{"formula": "the aqueous equilibrium [CrCl3(H2O)3] + Cl⁻ ⇌ [CrCl4(H2O)2]⁻ + H2O", "xc": "r2SCAN-D4/SMD//B3LYP-D4 with 12 explicit outer waters", "remark": "the same calculation in ωB97M-V/SMD missed its lab check; the method's mean absolute error on like measurements is 1.9 log units", "log K for binding at 25 °C": -3.6}
{"formula": "C + Cs system (two neutral atoms in free space)", "case": "different orbitals for different spins, lowest state found", "xc": "scalar-relativistic r2SCAN", "net number of unpaired electrons at 0.15 Å": 1, "net number of unpaired electrons at 0.2 Å": 1, "net number of unpaired electrons at 0.25 Å": 1, "net number of unpaired electrons at 0.3 Å": 1, "net number of unpaired electrons at 0.35 Å": 1, "net number of unpaired electrons at 0.4 Å": 1}
{"formula": "amorphous In-Ga-Zn-O (In:Ga:Zn = 1:1:2)", "case": "Zn atom (neighbours O at 1.89, 1.91 and 1.98 Å; H at 1.67 Å; nearest metal Zn at 3.06 Å; 1.67 Å from the defect) at interstitial H (charge -1; as H on metal; nearest metals Zn at 1.7 Å, In at 1.9 Å, Zn at 2.7 Å, Ga at 2.9 Å and Zn at 3.4 Å)", "xc": "HSE06 ΔSCF on r2SCAN geometries", "remark": "not checked against measurements; a learned potential made the glass; usually not the lowest form at this charge; includes a lasting rearrangement of the glass; without the cell's charged background, about 0.2 eV higher per unit of positive charge", "core-electron binding energy shift ΔCEBE of Zn 2p from the Zn mean in the defect-free film [eV]": -0.04}
{"formula": "4H-SiC", "sg": "P63mc", "case": "Cr on Si's site, on the 2b site with 4 C neighbours at a mean 1.89 Å", "xc": "DD-RSH-CAM", "remark": "a charge may not be stable; this method missed its lab check", "lower limit of the stable charge states [e]": -2}
{"formula": "AlN(0001) with NH2 on three of every four top Al atoms and NH3 on the fourth, with adsorbed SiHCl3", "case": "adsorbed without dissociation, 1.00/nm²", "xc": "r2SCAN+rVV10", "remark": "the slab has an unscreened polarization field", "net Bader charge of the adsorbate [e]": 0.00, "shift in the local vacuum level above the surface upon adsorption [eV]": -0.28}
{"formula": "Si3H8 adsorbate on Si-terminated RhSi(011) with the MnP structure (lattice axes b < a < c)", "xc": "rev-vdW-DF2", "remark": "this method missed its lab check; some starts fell apart, so it may be short-lived", "binding energy to the surface (negative if bound) [eV]": -1.11, "formation energy referenced to gas-phase SiH4 and H2 [eV]": -0.95}
{"formula": "am-SiO2 with a surface OH concentration of 4.1 per nm²", "case": "O atom (in a molecule with no bond to the surface; bonded to H and S; donating an H bond to O) of intact adsorbed MeSO3H, coverage = 0.69/nm2", "xc": "r2SCAN+rVV10", "remark": "one small patch, and a learned potential made the glass; the surface is metastable, as it has a lower form", "interatomic distance between bonded O and H atoms [Å]": 1.00, "interatomic distance between bonded O and S atoms [Å]": 1.56, "H···O distance of the donated hydrogen bond [Å]": 1.73, "Δz above the uppermost heavy atom of the adsorbate-free surface [Å]": 0.2}
{"formula": "3-layer stack of MoSi2N4 in AbBcBbA BcCaCcB AbBcBbA stacking", "case": "stacking order: bottom → top, anions: uppercase", "xc": "rev-vdW-DF2 with spin-orbit coupling", "remark": "not checked against measurements", "valence-band maximum (VBM) at Γ vs. vacuum above the slab [eV]": -5.558, "fraction of the VBM state localized on layer 1 from the bottom [%]": 42, "fraction of the VBM state localized on layer 2 from the bottom [%]": 16, "fraction of the VBM state localized on layer 3 from the bottom [%]": 42, "CBM energy at the K point referenced to the top-surface vacuum level [eV]": -3.972, "fraction of the CBM probability density in layer 1 from the bottom [%]": 0.00}